Formula; System; Functional; Remark; Quadrupole coupling C_Q of ¹⁷O [MHz]
amorphous InGaZnO4; "O atom (bonded to 1 In, 1 Ga and 1 Zn; 3.66 Å from the defect) at interstitial H (charge +1; as a hydroxyl; nearest metals Zn at 2.5 Å, In at 2.6 Å, Ga at 3.0 Å, In at 3.0 Å and In at 3.2 Å)"; HSE06 on r²SCAN geometries; "such values missed their lab check; a learned potential made the glass; includes a lasting rearrangement of the glass"; 3.91
amorphous In-Ga oxide (In:Ga = 3:1); "O atom (bonded to 2 In and 1 Ga; 2.52 Å from the defect) at interstitial H (charge -1; as H on metal; nearest metals In at 1.9 Å, In at 2.0 Å, Ga at 2.8 Å, Ga at 3.2 Å and In at 3.4 Å)"; HSE06 on r²SCAN geometries; "such values missed their lab check; a learned potential made the glass; usually not the lowest form at this charge"; 5.33